Calculated properties

Zr2GaC (space group R3m), (11-20) surface, 9.9 Å film
functional: GGA-PBEsol
D(E) averaged from about 0.2 eV below to about 0.2 eV above E_F: 0.570 states/eV per atom

TiMo2NbSe8 (space group Pmm2)
functional: rev-vdW-DF2
average volume per atom: 21.0 Å³/atom